DFT results

RbLiAu$_{2}$ (space group P4/mmm, No. 123), at 8 GPa by DFT-PBEsol => calculated band gap 0.00 eV
Ba$_{2}$LaNbO$_{6}$ (space group C2/m, No. 12) by DFT-PBEsol => electron effective mass 0.78 m_e
lanthanum scandate (space group P3m1, No. 156) by DFT-PBE => electron effective mass 1.83 m_e
InGaO$_{2}$ (space group P4mm, No. 99) by r2SCAN+rVV10 => density of states within about 0.2 eV of the Fermi level 0.251 states/eV per atom, mean Fermi velocity 3.469 10⁵ m/s